Calculated properties

antiperovskite Sr3SnO by HSE06 hybrid DFT -> theoretical minimum direct band gap 0.199 eV
ordered Pd2Ge0.5Si0.5 in Pmmn by r2SCAN meta-GGA (remark: doubtful: it includes the strain energy of another functional's geometry) -> formation enthalpy -0.43 eV/atom
GaAl in P-3m1, +1.2% biaxial strain in the (0001) plane by DFT-LDA -> D(E) averaged from about 0.2 eV below to about 0.2 eV above EF 0.397 states/eV per atom
NiAs-type TiAs, NiAs-type starting geometry by r2SCAN meta-GGA -> vt (polycrystal) 3.582 km s⁻¹, ΘD (elastic) 454.9 K
SrPbF4 in R-3m by DFT (PBE) -> volume per atom 17.4 Å^3/atom
bcc Fe in Im-3m by r2SCAN meta-GGA -> ΘD (elastic) 419.0 K [measured: Debye temperature = 453 K (calorimetric, heat capacity Debye fit)]
HfSn2SiO8 in Cmmm by MACE-MPA-0 (machine-learned potential) -> volume per atom 11.4 Å^3/atom
SnGeSSe, 2D slab, ε = +2% along the shortest lattice translation, zero transverse strain by HSE06@PBE -> VBM depth below vacuum 5.04 eV
LuH2 in Fm-3m, with the lattice vectors of LaH2 by DFT-LDA -> bulk elastic modulus 14 GPa
Nb3VO8 in Cmmm, -3% uniaxial deformation along [010], cell otherwise fixed by r2SCAN meta-GGA (remark: not the ground state) -> magnetic moment per atom 0.33 Bohr magnetons per atom
SnSi2O6 in C2, -0.5% uniaxial strain along [100] by r2SCAN+D3(BJ) -> theoretical minimum direct band gap 3.999 eV
AgSbTeSe in R3m by PET-OMAD-S (machine-learned potential) -> G_Hill 20.56 GPa, modulus of elasticity (Hill average) 55.48 GPa, stiffness matrix element C11 95.23 GPa, stiffness matrix element C12 47.24 GPa, stiffness matrix element C13 50.75 GPa, stiffness matrix element C33 70.01 GPa